H-terminated Si(100)-(2×1) (one H per dimer atom) vs. a-SiO2 (4.1 OH/nm²), initial uptake of tetrakis(ethylmethylamido)hafnium with no inhibitor, precursor partial pressure 10 Pa / transition-state theory on optB88-vdW//r2SCAN+rVV10 (no better than guessing on published processes) (remark: r2SCAN+rVV10 missed its lab check on sticking probabilities; first steps on ideal surfaces, not a film's selectivity; one patch of a glass that a learned potential made; the slab has a lower form; this approach missed its lab check on selectivity; uptake on SiO2 may be too high) / log10 of the uptake rate on H-terminated Si over that on SiO2 (150 °C) -4.4 / log10 of the uptake rate on H-terminated Si over that on SiO2 (250 °C) -5.2 / log10 of the uptake rate on H-terminated Si over that on SiO2 (350 °C) -5.7